Calculated properties

When a vacant O site near the interface of SiO2 on both polar faces of Al0.25Ga0.75N (3.6 Å into a-SiO2 from interface 1, where SiO2 meets the metal-polar (0001) face of Al0.25Ga0.75N, site with 2 bonds to Si) is calculated with HISS (remark: one site in one model; shallow levels aren't counted), the stable charge with the Fermi level at the VBM of Al0.25Ga0.75N is 2 e and the stable charge with the Fermi level at the CBM of Al0.25Ga0.75N is 0.00 e.